Simulation summary

In the lab, InI (Cmcm) shows a formation enthalpy of -27.8 kcal/mol (298 K). PET-OMAD-S (machine-learned potential) gives cubic indium(I) iodide (Fm-3m, No. 225) a formation enthalpy of -0.51 eV/atom.
PBE gives D022 niobium trialuminide a formation enthalpy of -0.43 eV/atom.
PBE gives Tl2TeO3 (C2/m) a formation enthalpy of -0.74 eV/atom.
PET-OMat-S (machine-learned potential) gives a nanosheet of TaWS2Se2 a formation enthalpy of -0.82 eV/atom.
PET-OMat-S (machine-learned potential) predicts that monoclinic Ta4Co7Ni (C2/m, No. 12) has a formation enthalpy of -0.23 eV/atom.
optB88-vdW gives W3MoSe4Te4 (Pmm2) (remark: doubtful: it includes the strain energy of another functional's geometry) a formation enthalpy of -0.26 eV/atom.
r2SCAN gives orthorhombic ordered SnZr0.5Ti0.5O3 (Pmm2, No. 25) a formation enthalpy of -2.52 eV/atom.
PET-OMAD-S (machine-learned potential) predicts that monoclinic GeSSe (Pc, No. 7) has a formation enthalpy of -0.27 eV/atom.
PET-MAD-S 1.6 (machine-learned potential) gives rhombohedral AsAlNP (R3m, No. 160) a formation enthalpy of 0.05 eV/atom.
r²SCAN+rVV10 predicts that hexagonal ordered W0.5Mo0.5Te2 (P-6m2, No. 187) has a formation enthalpy of -0.19 eV/atom.
Measurements on CdS (P63mc) find a formation enthalpy of -144.3 kJ/mol (wurtzite, 298 K). PBE+D3 predicts that wurtzite cadmium sulphide has a formation enthalpy of -0.73 eV/atom.
PBE predicts that TiCoAgAl (P4mm) has a formation enthalpy of -0.28 eV/atom.